Formula  Space group  System  Functional  Remark  Result
β-Si$_{3}$N$_{4}$  -  N$_\text{i}$, charge +2, spin 1/2, about Cs symmetry, nucleus: N with 3 Si at 1.68 to 1.76 Å, 3.35 Å from the atom with the most spin, mean of 2 alike  PBEsol on HSE06 geometries  -  isotropic hyperfine parameter A$_{iso}$ of ¹⁴N 2.55 MHz; ¹⁴N anisotropic hyperfine constant b (A∥ = a + 2b) 1.66 MHz; quadrupolar coupling constant C$_{Q}$ for nitrogen-14 -1.82 MHz; ∫(ρ↑ − ρ↓) dV over the atom's Voronoi cell 0.030 electrons
Si$_{2}$N$_{2}$O  Cmc2$_{1}$  v$_\text{N}$-v$_\text{Si}$ pair, charge +1, spin 1, about C1 symmetry, nucleus: N with 2 Si at 1.72 Å, with the most spin  PBEsol on HSE06 geometries  -  isotropic hyperfine parameter A$_{iso}$ of ¹⁴N 9.31 MHz; ¹⁴N anisotropic hyperfine constant b (A∥ = a + 2b) 17.2 MHz; quadrupolar coupling constant C$_{Q}$ for nitrogen-14 4.64 MHz; ∫(ρ↑ − ρ↓) dV over the atom's Voronoi cell 0.758 electrons
GaN  -  B$_\text{Ga}$-v$_\text{Ga}$ pair, charge -2, spin 1/2, about C1 symmetry, nucleus: N with 1 B at 1.60 Å and 2 Ga at 1.99 to 2.00 Å, with the most spin  DD-PBE0 on HSE06 geometries  -  isotropic hyperfine parameter A$_{iso}$ of ¹⁴N 34.1 MHz; ¹⁴N anisotropic hyperfine constant b (A∥ = a + 2b) 38.8 MHz; quadrupolar coupling constant C$_{Q}$ for nitrogen-14 3.54 MHz; ∫(ρ↑ − ρ↓) dV over the atom's Voronoi cell 0.826 electrons
AlN  -  C$_\text{N}$-v$_\text{N}$ pair, charge +3, spin 1/2, about Cs symmetry, nucleus: N with 4 Al at 1.80 to 1.92 Å, 3.1 Å from the atom with the most spin, mean of 2 alike  r²SCAN on HSE06 geometries  in a test radical the isotropic part was over 25% off the all-electron value  isotropic hyperfine parameter A$_{iso}$ of ¹⁴N 0.49 MHz; ¹⁴N anisotropic hyperfine constant b (A∥ = a + 2b) 1.00 MHz